Relaxed structures from a DFT study of one H2 molecule in amorphous Y2O3

They can include metastable forms, forms that only their symmetry keeps from distorting, and reference structures, such as a clean host or a free molecule. Many lattices were held, and may come from another functional. Learned potentials proposed many of the starting structures, and made any amorphous part.

A cell of the film with one added H2 (2 H, 63 O and 42 Y atoms), relaxed in r2SCAN+rVV10:
107
Lattice="11.4473 -0.6291 -0.2426 -0.6372 11.466 -0.0217 -0.2428 -0.0227 11.6724" pbc="T T T"
O 9.633 6.073 -0.081
O 0.831 2.342 0.02
O 9.246 3.233 0.036
Y 2.234 6.527 0.057
O 3.055 11.16 0.1
O 6.605 1.624 0.31
O 9.407 -0.048 0.531
Y 5.266 3.518 0.515
O 5.485 9.93 0.815
O 8.036 8.789 0.853
Y 1.233 10.049 0.92
O 3.937 7.557 1.011
Y 0.065 4.159 1.055
Y 8.271 4.962 1.147
Y 6.162 7.739 1.298
O 10.742 8.527 1.367
H 3.77 5.188 1.463
Y 2.469 1.744 1.577
Y 8.652 1.726 1.566
H 3.214 4.686 1.604
Y 5.29 0.24 1.728
O 6.147 5.343 1.749
O 1.073 6.02 1.772
Y 9.274 10.026 2.225
O 0.765 0.237 2.448
O 4.604 2.531 2.373
O 10.281 2.98 2.48
O 1.758 8.774 2.723
O 1.556 3.242 2.785
Y -0.156 7.466 2.925
O 3.401 0.098 2.974
O 9.125 5.978 2.968
O 7.65 3.159 3.054
Y 3.536 7.563 3.261
O 9.35 0.561 3.387
O 5.747 7.979 3.418
O 6.214 0.091 3.71
Y 5.679 4.176 3.687
Y -0.008 1.962 3.816
O 8.18 9.305 4.061
Y 1.067 10.432 4.143
Y 9.739 4.177 4.246
O 3.84 5.554 4.158
O -0.44 8.927 4.629
Y 7.696 1.439 4.734
O 0.321 6.097 4.686
Y 8.038 7.165 4.687
Y 1.949 4.463 4.816
Y 4.323 0.874 4.866
Y 6.003 9.653 4.899
O 6.58 5.517 5.14
O 0.359 0.448 5.338
O 3.831 8.451 5.275
O -0.001 3.465 5.435
O 5.764 2.586 5.469
O 2.862 2.409 5.667
Y 9.463 10.174 5.767
O 8.754 2.921 5.88
O 9.209 5.589 5.889
O 2.19 11.002 5.882
Y 4.82 6.57 6.145
O 8.198 -0.228 6.206
Y -0.373 7.407 6.385
O 6.58 8.062 6.39
O 9.341 8.148 6.427
O 4.81 10.984 6.393
O 2.924 5.112 6.757
Y 7.57 4.552 6.957
Y 1.607 0.908 7.228
Y 10.58 3.039 7.207
Y 4.297 3.226 7.197
Y 3.278 9.52 7.154
O 1.352 8.25 7.533
O 5.498 4.962 7.644
Y 6.861 0.164 7.96
O 0.034 5.606 7.974
Y 8.084 8.05 8.119
O -0.774 11.118 8.063
O 4.056 7.543 8.202
Y 2.183 6.327 8.34
O 2.932 2.219 8.561
O 8.912 3.6 8.59
O 5.808 1.98 8.655
O 7.715 6.068 8.724
O 2.194 10.877 8.697
O 0.163 2.289 8.751
O 10.193 7.433 9.124
Y 0.411 9.546 9.127
O 8.355 0.684 9.546
Y 9.959 5.321 9.566
Y 5.53 6.032 9.571
O 5.037 10.631 9.565
O 8.333 9.538 9.686
Y 10.509 0.098 9.855
Y 4.087 0.845 9.877
Y 7.562 2.669 10.056
Y 1.69 3.323 10.065
O 3.228 5.359 10.14
O 5.76 7.883 10.678
O 0.461 5.111 10.756
O 1.681 8.475 10.837
Y 3.909 9.122 10.85
O 6.472 4.448 10.877
Y 6.897 10.402 11.048
O -0.414 10.516 10.95
Y 9.442 8.202 11.17
O 3.336 2.475 11.339

A cell of the film with one added H2 (2 H, 63 O and 42 Y atoms), relaxed in r2SCAN+rVV10:
107
Lattice="11.4473 -0.6291 -0.2426 -0.6372 11.466 -0.0217 -0.2428 -0.0227 11.6724" pbc="T T T"
O 9.376 6.171 -0.156
O 9.202 3.254 0.001
Y 2.095 6.495 0.038
O 3.512 0.358 0.166
O 6.897 1.126 0.26
O 9.592 -0.065 0.456
O 2.588 3.986 0.498
Y 4.689 4.641 0.631
O 5.149 9.826 0.607
O 7.943 8.945 0.885
Y 1.225 10.192 0.854
Y 0.268 4.125 1.116
O 3.994 6.832 1.074
Y 8.254 4.936 1.164
Y 6.119 7.82 1.325
O 10.749 8.54 1.3
Y 8.753 1.69 1.508
Y 2.6 1.968 1.618
Y 5.315 0.273 1.666
O 0.977 6.099 1.785
O 6.301 5.535 1.931
O 4.723 2.786 1.979
Y 9.331 10.027 2.218
O 10.373 2.936 2.444
O 0.806 0.218 2.46
O 1.829 8.854 2.614
Y -0.165 7.534 2.929
O 3.481 0.31 3.043
O 1.573 3.215 3.013
O 9.218 5.952 2.975
O 7.753 3.11 3.06
Y 3.429 7.429 3.244
O 9.389 0.503 3.354
O 5.494 8.151 3.353
Y 5.77 4.079 3.646
O 6.245 0.089 3.67
Y 0.029 1.918 3.848
O 8.199 9.206 4.017
O 3.898 5.419 4.144
Y 1.155 10.463 4.106
Y 9.818 4.125 4.211
O -0.384 8.982 4.639
Y 7.766 1.388 4.685
O 0.411 6.108 4.675
Y 8.116 7.081 4.697
Y 6.088 9.638 4.849
Y 1.976 4.414 4.893
Y 4.401 0.817 4.963
O 6.63 5.485 5.088
O 3.64 8.211 5.33
O 0.433 0.428 5.355
O 5.808 2.559 5.452
O 0.015 3.442 5.478
Y 9.567 10.089 5.738
O 2.905 2.336 5.824
O 8.789 2.857 5.855
O 9.275 5.502 5.877
O 2.235 10.97 5.892
O 8.274 -0.306 6.149
Y 4.848 6.475 6.069
O 6.573 8.008 6.332
Y -0.317 7.349 6.383
O 9.363 8.06 6.401
O 4.885 10.875 6.369
O 2.993 5.082 6.798
Y 7.593 4.46 6.894
Y 3.282 9.45 7.08
Y 10.555 3.026 7.233
Y 1.61 0.885 7.266
Y 4.315 3.159 7.285
O 5.539 4.89 7.58
O 1.366 8.197 7.566
Y 6.999 0.071 7.939
O 0.071 5.572 7.965
O -0.72 11.032 7.979
Y 8.082 8.039 8.079
Y 2.204 6.289 8.334
O 4.089 7.605 8.356
O 5.815 1.856 8.616
O 8.832 3.556 8.605
O 7.715 6.033 8.642
O 0.169 2.264 8.723
O 2.218 10.803 8.672
O 2.978 2.222 8.793
O 10.147 7.439 9.148
Y 0.39 9.51 9.115
O 5.072 10.506 9.441
O 8.377 0.723 9.542
Y 5.633 5.931 9.492
Y 9.832 5.313 9.599
O 8.159 9.536 9.645
Y 4.148 0.653 9.799
Y 10.537 0.204 10.026
Y 7.445 2.627 10.13
Y 1.574 3.385 10.107
O 3.303 5.398 10.096
Y 4.05 8.801 10.411
H 4.532 2.811 10.69
O 0.309 5.161 10.717
O 5.811 7.659 10.745
O 1.812 8.549 10.876
O -0.437 10.496 10.9
O 6.259 4.415 10.985
Y 9.334 8.276 11.139
Y 6.845 10.535 11.109
H 4.537 2.426 11.348
O 0.497 2.173 11.589

A cell of the film with one added H2 (2 H, 63 O and 42 Y atoms), relaxed in r2SCAN+rVV10:
107
Lattice="11.4473 -0.6291 -0.2426 -0.6372 11.466 -0.0217 -0.2428 -0.0227 11.6724" pbc="T T T"
O 9.347 6.172 -0.126
O 9.15 3.265 -0.018
Y 2.104 6.524 0.037
O 3.511 0.383 0.167
O 6.887 1.123 0.23
O 9.592 -0.056 0.449
O 2.616 3.95 0.494
Y 4.696 4.581 0.612
O 5.149 9.82 0.606
O 7.94 8.952 0.881
Y 1.228 10.197 0.868
O 4.006 6.813 1.072
Y 0.319 4.144 1.16
Y 8.341 4.919 1.27
Y 6.128 7.791 1.307
O 10.751 8.533 1.313
Y 8.745 1.698 1.486
Y 5.311 0.289 1.65
Y 2.599 1.953 1.623
O 1.062 6.112 1.846
O 6.343 5.495 1.855
O 4.723 2.761 1.995
Y 9.326 10.029 2.219
O 10.347 2.991 2.437
O 0.791 0.226 2.467
O 1.831 8.866 2.625
O 3.469 0.294 3.039
O 7.742 3.107 3.044
O 1.563 3.215 3.015
O 9.252 5.964 3.02
Y -0.131 7.545 2.958
Y 3.433 7.42 3.222
O 9.381 0.52 3.337
O 5.531 8.079 3.359
Y 5.766 4.074 3.631
O 6.231 0.078 3.653
Y 0.012 1.926 3.852
O 8.212 9.204 4.009
O 3.903 5.415 4.125
Y 1.147 10.475 4.117
Y 9.84 4.135 4.256
Y 7.738 1.395 4.657
O 0.412 6.117 4.716
Y 8.114 7.094 4.709
O -0.379 8.985 4.663
Y 6.067 9.63 4.838
Y 1.982 4.42 4.891
Y 4.394 0.814 4.955
O 6.649 5.473 5.066
O 3.651 8.228 5.313
O 0.429 0.437 5.352
O 5.796 2.559 5.417
O 0.022 3.453 5.486
Y 9.557 10.094 5.737
O 2.905 2.332 5.839
O 8.783 2.855 5.845
O 9.277 5.51 5.917
O 2.223 10.977 5.901
Y 4.858 6.477 6.032
O 8.186 -0.364 6.072
O 6.574 7.993 6.329
Y -0.328 7.376 6.411
O 9.352 8.078 6.415
O 4.862 10.868 6.357
H 9.686 0.889 6.787
O 2.999 5.085 6.777
Y 7.595 4.453 6.9
Y 3.279 9.458 7.079
H 10.277 0.71 7.228
Y 1.635 0.888 7.278
Y 10.573 3.047 7.253
Y 4.327 3.157 7.283
O 5.535 4.901 7.538
O 1.359 8.23 7.573
Y 6.992 0.032 7.927
O 0.079 5.589 8.014
O -0.68 11.03 7.976
Y 8.066 7.999 8.094
Y 2.204 6.31 8.296
O 4.087 7.616 8.345
O 5.831 1.825 8.557
O 8.847 3.547 8.6
O 7.694 5.999 8.682
O 2.245 10.834 8.699
O 0.214 2.3 8.766
O 3.015 2.265 8.839
Y 0.398 9.528 9.139
O 10.152 7.43 9.165
O 5.074 10.512 9.449
O 8.385 0.697 9.526
Y 5.574 5.91 9.465
Y 9.82 5.297 9.638
O 8.126 9.492 9.643
Y 4.179 0.703 9.825
Y 10.555 0.253 10.1
Y 7.422 2.606 10.102
Y 1.585 3.432 10.116
O 3.212 5.441 10.08
Y 4.05 8.811 10.408
O 5.783 7.621 10.74
O 6.019 4.23 10.812
O 0.281 5.174 10.797
O 1.812 8.583 10.905
O -0.447 10.514 10.919
Y 9.331 8.274 11.145
Y 6.843 10.53 11.101
O 0.489 2.198 11.624

A cell of the film with one added H2 (2 H, 63 O and 42 Y atoms), relaxed in r2SCAN+rVV10:
107
Lattice="11.4473 -0.6291 -0.2426 -0.6372 11.466 -0.0217 -0.2428 -0.0227 11.6724" pbc="T T T"
O 9.339 6.169 -0.111
O 9.11 3.285 -0.024
Y 2.108 6.53 0.006
O 3.512 0.36 0.172
O 6.905 1.13 0.262
O 9.594 -0.062 0.462
O 2.616 3.914 0.451
Y 4.688 4.567 0.587
O 5.159 9.814 0.647
O 7.956 8.937 0.904
Y 1.24 10.196 0.869
O 4.022 6.813 1.026
Y 0.358 4.15 1.178
Y 8.364 4.915 1.305
Y 6.137 7.777 1.288
O 10.769 8.535 1.343
Y 8.764 1.701 1.477
Y 2.601 1.937 1.606
Y 5.325 0.292 1.659
O 6.348 5.474 1.832
O 1.146 6.12 1.871
O 4.726 2.747 1.971
Y 9.334 10.035 2.224
O 10.359 3.011 2.429
O 0.806 0.234 2.466
O 1.849 8.875 2.625
O 3.482 0.303 3.049
O 1.575 3.208 3.001
O 9.283 5.963 3.032
Y -0.102 7.535 2.968
O 7.764 3.103 3.057
Y 3.422 7.4 3.182
O 9.393 0.526 3.339
O 5.519 8.078 3.337
Y 5.775 4.043 3.611
O 6.25 0.08 3.663
Y 0.019 1.926 3.844
O 8.222 9.216 4.022
O 3.913 5.392 4.089
Y 1.154 10.476 4.111
Y 9.84 4.126 4.266
Y 7.767 1.387 4.674
O 0.415 6.094 4.718
Y 8.135 7.086 4.715
O -0.339 8.959 4.673
Y 6.088 9.619 4.796
Y 1.986 4.408 4.879
Y 4.405 0.808 4.966
O 6.674 5.439 5.03
O 3.622 8.191 5.296
O 0.42 0.441 5.354
O 5.802 2.547 5.427
O 0.019 3.434 5.486
O 2.905 2.333 5.831
Y 9.559 10.107 5.76
O 8.779 2.856 5.86
O 9.289 5.5 5.934
O 2.22 10.983 5.899
Y 4.871 6.452 5.964
O 8.264 -0.3 6.145
O 6.605 7.937 6.231
O 4.881 10.822 6.346
Y -0.318 7.361 6.404
O 9.377 8.074 6.412
O 3.011 5.093 6.74
Y 7.586 4.465 6.905
Y 3.249 9.437 7.05
Y 10.534 3.015 7.247
Y 1.605 0.9 7.274
Y 4.309 3.178 7.284
O 5.527 4.931 7.523
O 1.345 8.221 7.574
H 6.136 8.999 7.688
Y 6.965 0.08 7.925
O 0.1 5.516 8.041
O -0.714 11.024 7.986
Y 8.158 8.018 8.132
Y 2.215 6.302 8.269
O 4.062 7.648 8.363
H 6.134 9.233 8.422
O 5.784 1.854 8.555
O 8.815 3.548 8.608
O 0.139 2.245 8.722
O 7.69 6.032 8.68
O 2.235 10.836 8.69
O 2.952 2.286 8.811
Y 0.4 9.527 9.141
O 10.169 7.407 9.179
Y 5.558 5.966 9.442
O 8.349 0.702 9.531
O 5.047 10.609 9.549
Y 9.797 5.273 9.664
O 8.239 9.53 9.706
Y 4.13 0.74 9.823
Y 10.514 0.191 10.039
Y 7.386 2.615 10.119
Y 1.503 3.434 10.084
O 3.183 5.45 10.057
Y 4.032 8.868 10.439
O 5.961 4.242 10.75
O 5.805 7.698 10.703
O 0.253 5.185 10.838
O 1.806 8.596 10.915
O -0.427 10.502 10.926
Y 6.852 10.529 11.118
Y 9.36 8.265 11.182
O 0.45 2.201 11.595

A cell of the film with one added H2 (2 H, 63 O and 42 Y atoms), relaxed in r2SCAN+rVV10:
107
Lattice="11.4473 -0.6291 -0.2426 -0.6372 11.466 -0.0217 -0.2428 -0.0227 11.6724" pbc="T T T"
O 9.01 3.31 -0.06
O 0.572 2.317 -0.011
O 9.387 6.168 -0.018
Y 2.117 6.593 0.017
O 3.478 0.379 0.176
O 6.879 1.114 0.249
O 2.601 3.904 0.434
O 9.537 -0.079 0.482
Y 4.658 4.579 0.565
O 5.139 9.82 0.654
Y 1.215 10.224 0.8
O 7.927 8.925 0.89
O 4.019 6.84 1.07
O 10.741 8.585 1.237
Y 0.443 4.235 1.293
Y 8.378 4.899 1.374
Y 6.098 7.774 1.354
Y 8.746 1.728 1.461
Y 2.589 1.956 1.603
Y 5.308 0.312 1.665
O 6.349 5.469 1.813
O 4.705 2.763 1.959
O 1.327 6.202 1.983
Y 9.315 10.029 2.211
O 0.789 0.307 2.421
O 10.308 3.127 2.442
O 1.815 8.944 2.586
Y -0.139 7.588 2.831
O 7.689 3.066 2.997
O 1.591 3.231 3.048
O 3.479 0.359 3.061
O 9.262 6.025 3.073
Y 3.306 7.349 3.192
O 9.389 0.543 3.331
O 5.493 7.992 3.442
Y 5.755 4.05 3.602
O 6.231 0.075 3.672
Y -0.019 1.987 3.836
O 8.13 9.25 3.976
Y 1.161 10.573 4.037
O 3.906 5.364 4.107
Y 9.93 4.239 4.35
O -0.454 9.121 4.484
O 0.405 6.227 4.587
Y 7.739 1.44 4.657
Y 8.071 7.129 4.678
Y 6.053 9.626 4.806
Y 2.034 4.374 4.929
Y 4.413 0.808 4.989
O 6.703 5.448 5.034
O 0.429 0.53 5.321
O 3.514 8.127 5.321
O 5.794 2.547 5.403
O 0.032 3.494 5.545
Y 9.526 10.186 5.663
O 8.786 2.925 5.818
O 2.926 2.331 5.857
O 2.216 10.944 5.87
O 9.392 5.611 6.017
Y 4.873 6.458 5.961
O 8.274 -0.214 6.149
Y -0.31 7.685 6.175
O 6.557 7.992 6.337
O 9.291 8.157 6.295
O 4.873 10.798 6.358
H 0.787 5.834 6.478
O 3.081 5.072 6.77
Y 7.647 4.52 6.919
H 0.455 5.55 7.128
Y 3.254 9.415 7.057
Y 1.616 0.833 7.274
Y 10.452 2.734 7.325
Y 4.334 3.159 7.322
O 5.574 4.91 7.51
O 1.307 8.16 7.577
O -0.622 10.81 7.746
Y 6.978 -0.02 7.956
Y 8.141 7.966 8.065
Y 2.224 6.273 8.266
O 4.054 7.619 8.363
O 5.761 1.757 8.539
O 8.79 3.49 8.606
O 0.259 4.853 8.583
O 7.701 5.997 8.745
O 2.216 10.814 8.674
O 0.112 1.987 8.771
O 2.93 2.298 8.851
Y 0.374 9.491 9.126
O 10.165 7.33 9.168
Y 5.556 5.948 9.434
O 5.031 10.516 9.502
O 8.335 0.687 9.555
O 8.081 9.461 9.615
Y 4.101 0.715 9.814
Y 9.788 5.177 9.761
Y 1.385 3.483 10.049
Y 7.311 2.587 10.103
O 3.162 5.526 10.096
Y 10.479 0.264 10.213
Y 4.043 8.809 10.436
O 5.832 4.165 10.668
O 5.773 7.619 10.772
O 1.798 8.645 10.914
O -0.492 10.521 10.861
O 0.201 5.31 11.091
Y 9.286 8.24 11.124
Y 6.799 10.501 11.123

A cell of the film with one added H2 (2 H, 63 O and 42 Y atoms), relaxed in r2SCAN+rVV10:
107
Lattice="11.4473 -0.6291 -0.2426 -0.6372 11.466 -0.0217 -0.2428 -0.0227 11.6724" pbc="T T T"
O 9.056 3.397 -0.108
Y 2.109 6.54 -0.059
O 3.491 0.38 0.144
O 9.278 6.251 0.079
O 6.89 1.141 0.213
O 2.589 3.938 0.371
O 9.559 -0.065 0.452
Y 4.665 4.582 0.539
O 5.124 9.828 0.608
Y 1.25 10.209 0.801
O 7.897 8.99 0.918
O 4.004 6.838 1.017
Y 0.385 4.2 1.148
Y 6.106 7.773 1.312
O 10.751 8.597 1.289
Y 8.764 1.739 1.416
Y 8.351 4.889 1.431
Y 5.311 0.317 1.641
Y 2.586 1.969 1.555
O 6.327 5.475 1.82
O 1.188 6.177 1.843
O 4.703 2.758 1.919
Y 9.309 10.055 2.219
O 0.814 0.294 2.398
O 10.314 3.112 2.374
O 1.827 8.909 2.589
Y -0.127 7.575 2.833
O 3.488 0.34 3.026
O 7.697 3.066 2.972
O 1.572 3.246 2.971
O 9.303 6.002 3.08
Y 3.353 7.358 3.17
O 9.382 0.567 3.274
O 5.492 8.036 3.39
O 6.252 0.066 3.644
Y 5.742 4.036 3.586
Y 0.005 1.961 3.778
O 3.916 5.357 4.024
O 8.198 9.229 4
Y 1.166 10.547 4.026
Y 9.962 4.186 4.311
O -0.401 9.06 4.536
Y 7.763 1.428 4.635
O 0.493 6.145 4.679
Y 8.13 7.102 4.704
Y 6.104 9.624 4.79
Y 2.037 4.356 4.908
Y 4.428 0.776 4.956
O 6.721 5.433 5.005
O 0.43 0.491 5.289
O 3.54 8.101 5.304
O 5.805 2.523 5.375
O 0.039 3.428 5.45
Y 9.572 10.131 5.702
O 2.944 2.298 5.821
O 8.819 2.898 5.803
O 2.235 10.914 5.85
O 9.394 5.575 5.919
Y 4.919 6.446 5.928
O 8.3 -0.248 6.119
Y -0.256 7.593 6.169
O 6.605 7.988 6.311
O 4.897 10.781 6.337
O 9.356 8.098 6.372
O 3.2 5.082 6.649
Y 7.699 4.501 6.899
Y 3.283 9.387 7.037
Y 1.65 0.803 7.253
Y 10.564 2.758 7.261
Y 4.373 3.137 7.265
O 5.63 4.876 7.503
O 1.323 8.087 7.593
O -0.588 10.805 7.775
Y 7.013 -0.026 7.93
H 10.665 6.048 8.053
Y 8.132 7.994 8.1
O 0.773 4.613 8.159
H -0.402 6.021 8.156
Y 2.311 6.2 8.186
O 4.134 7.613 8.317
O 5.806 1.758 8.514
O 8.89 3.517 8.589
O 0.115 1.956 8.731
O 7.725 5.998 8.724
O 2.249 10.757 8.666
O 2.981 2.228 8.791
Y 0.387 9.451 9.139
O 10.088 7.411 9.316
Y 5.572 5.94 9.411
O 8.348 0.71 9.533
O 5.064 10.501 9.468
O 8.105 9.53 9.614
Y 4.138 0.676 9.789
Y 1.452 3.429 9.944
Y 9.593 5.206 9.928
O 3.243 5.514 10.045
Y 7.334 2.59 10.06
Y 10.494 0.236 10.154
Y 4.057 8.788 10.397
O 5.892 4.183 10.679
O 5.818 7.63 10.735
O 0.187 5.263 10.833
O 1.815 8.618 10.906
O -0.453 10.518 10.875
Y 6.794 10.528 11.109
Y 9.285 8.322 11.171
O 0.354 2.266 11.602

A cell of the film (63 O and 42 Y atoms), relaxed in r2SCAN+rVV10:
105
Lattice="11.4473 -0.6291 -0.2426 -0.6372 11.466 -0.0217 -0.2428 -0.0227 11.6724" pbc="T T T"
O 9.675 6.063 -0.062
O 0.839 2.36 0.041
O 9.25 3.234 0.031
Y 2.251 6.533 0.055
O 3.058 11.158 0.099
O 6.595 1.658 0.314
O 9.391 -0.054 0.531
Y 5.252 3.561 0.493
O 8.037 8.776 0.85
O 5.486 9.94 0.827
Y 1.223 10.07 0.923
O 3.944 7.548 1.005
Y 0.084 4.173 1.071
Y 8.278 4.961 1.145
Y 6.159 7.735 1.301
O 10.743 8.525 1.365
Y 8.652 1.73 1.562
Y 2.477 1.772 1.592
Y 5.29 0.26 1.724
O 6.146 5.343 1.741
O 1.156 6.006 1.803
Y 9.269 10.025 2.22
O 0.762 0.231 2.448
O 4.589 2.582 2.352
O 10.279 2.985 2.476
O 1.764 8.782 2.71
O 1.54 3.233 2.811
Y -0.144 7.46 2.915
O 3.402 0.123 2.976
O 9.131 5.978 2.964
O 7.656 3.162 3.061
Y 3.525 7.536 3.247
O 9.343 0.56 3.386
O 5.739 7.969 3.419
O 6.206 0.098 3.708
Y 5.674 4.183 3.676
Y -0.017 1.956 3.819
O 8.176 9.305 4.057
Y 1.068 10.428 4.141
Y 9.734 4.175 4.245
O 3.842 5.541 4.161
O -0.429 8.912 4.616
Y 7.69 1.445 4.732
O 0.32 6.09 4.679
Y 8.04 7.163 4.683
Y 1.947 4.456 4.807
Y 4.321 0.868 4.878
Y 5.996 9.649 4.89
O 6.582 5.519 5.139
O 0.357 0.44 5.338
O 3.819 8.439 5.269
O -0.006 3.46 5.438
O 5.758 2.584 5.469
O 2.859 2.4 5.678
Y 9.453 10.18 5.764
O 8.752 2.923 5.883
O 9.21 5.591 5.886
O 2.186 10.992 5.884
Y 4.818 6.567 6.139
O 8.193 -0.222 6.207
Y -0.368 7.402 6.377
O 6.58 8.066 6.388
O 9.349 8.15 6.416
O 4.805 10.972 6.392
O 2.917 5.108 6.763
Y 7.57 4.555 6.956
Y 1.606 0.905 7.228
Y 10.577 3.035 7.207
Y 4.293 3.228 7.2
Y 3.273 9.507 7.15
O 1.353 8.236 7.54
O 5.498 4.963 7.644
Y 6.851 0.165 7.959
O 0.032 5.6 7.977
Y 8.095 8.052 8.111
O -0.782 11.113 8.063
O 4.053 7.531 8.204
Y 2.183 6.315 8.352
O 2.925 2.218 8.565
O 8.91 3.601 8.59
O 5.8 1.98 8.657
O 7.718 6.074 8.723
O 2.192 10.873 8.694
O 0.155 2.282 8.756
O 10.194 7.428 9.124
Y 0.413 9.54 9.126
O 8.345 0.679 9.545
Y 9.967 5.315 9.569
Y 5.54 6.048 9.565
O 5.032 10.633 9.569
O 8.34 9.535 9.683
Y 10.493 0.08 9.833
Y 4.082 0.847 9.878
Y 7.56 2.67 10.059
Y 1.682 3.317 10.073
O 3.253 5.344 10.175
O 5.763 7.9 10.678
O 0.473 5.12 10.758
O 1.681 8.474 10.835
O 6.487 4.465 10.87
Y 3.904 9.133 10.862
O -0.419 10.514 10.945
Y 6.893 10.385 11.044
Y 9.446 8.193 11.17
O 3.332 2.478 11.339

A cell of the film with one added H2 (2 H, 63 O and 42 Y atoms), relaxed in r2SCAN+rVV10:
107
Lattice="11.4549 0.092 0.0889 0.0923 11.5717 -0.1249 0.0897 -0.1228 11.455" pbc="T T T"
Y 5.276 8.996 0.092
O 0.717 0.832 0.267
O 4.13 1.658 0.268
Y 2.939 6.001 0.424
O 6.656 10.889 0.409
O 7.1 5.227 0.455
Y 11.213 8.172 0.529
O 9.582 6.491 0.599
O 9.277 0.51 0.719
O 6.953 2.197 1.007
O 10.203 3.538 0.959
O 7.274 8.284 1.028
O 3.973 10.588 1.103
O 0.975 6.491 1.274
Y 5.464 3.805 1.466
Y 8.481 10.117 1.504
O 4.134 7.72 1.581
Y 5.281 0.625 1.882
Y 8.839 2.179 2.176
O 3.669 4.918 2.205
Y 0.217 0.003 2.331
Y 11.034 5.245 2.295
Y 7.787 6.548 2.271
O 10.579 9.564 2.3
Y 3.327 9.482 2.804
H 1.433 7.611 2.856
O 0.928 2.174 3.047
O 4.414 2.296 3.096
O 6.476 4.883 3.169
O 9.757 6.679 3.413
H 1.317 8.157 3.383
Y 4.7 6.436 3.488
O 1.69 10.616 3.536
O 9.904 0.757 3.598
O 4.941 10.871 3.633
O 7.213 1.722 3.721
Y 2.613 3.61 3.652
O 7.99 9.928 3.734
O 9.516 3.751 3.826
O 6.581 7.459 3.985
O 0.787 5.154 4.099
Y 9.903 8.781 4.376
O 3.765 8.26 4.585
Y 11.045 2.306 4.779
Y 7.382 3.704 4.758
O 3.569 5.313 4.915
Y 5.948 9.299 4.869
Y 8.164 0.23 4.968
Y 4.634 1.242 5.037
Y 10.342 5.51 5.423
Y 1.953 6.741 5.544
O 0.396 8.559 5.489
O 2.958 2.701 5.631
Y 1.778 10.278 5.743
O 0.421 0.537 6.016
O 5.796 2.899 6.016
O 9.304 7.395 6.003
O 6.416 11.488 6.149
O 9.269 10.279 6.288
O 3.245 0.193 6.441
O 8.461 4.737 6.446
O 8.806 1.747 6.629
O 11.286 3.495 6.551
Y 4.095 4.321 6.86
O 0.204 6.205 6.96
O 6.076 8.734 7.062
Y 7.626 6.742 7.242
Y 1.759 1.857 7.314
O 2.91 6.217 7.375
O 2.965 9.174 7.399
Y 10.326 0.244 7.573
O 5.666 5.804 7.638
Y 10.666 8.237 7.612
Y 6.748 1.958 7.758
Y 7.619 10.181 7.825
Y 9.689 3.548 7.986
Y 4.333 10.939 8.027
O 2.465 3.647 8.29
Y 4.456 7.554 8.252
O 0.209 10.081 8.294
O 8.602 8.363 8.48
O 5.261 3.259 8.668
Y 1.271 5.505 8.863
O 6.182 0.186 8.995
O 11.236 1.63 9.02
O 9.008 11.383 9.134
O 2.881 0.857 9.159
O 8.312 5.704 9.188
Y 1.858 8.832 9.351
O 8.006 2.848 9.497
O 0.144 7.442 9.535
O 10.857 4.36 9.636
Y 6.217 5.017 9.704
O 2.914 6.957 9.928
O 6.07 7.439 9.944
O 3.975 9.725 9.868
Y 3.641 2.884 10.058
Y 8.318 7.578 10.508
Y 10.824 11.047 10.461
Y 7.535 0.814 10.716
Y 0.343 2.674 10.801
O 1.918 4.095 10.938
Y 9.059 4.509 10.964
O 4.656 4.532 11.085
O 9.636 9.265 11.133
Y 2.906 11.446 11.054
O 1.166 9.704 11.235
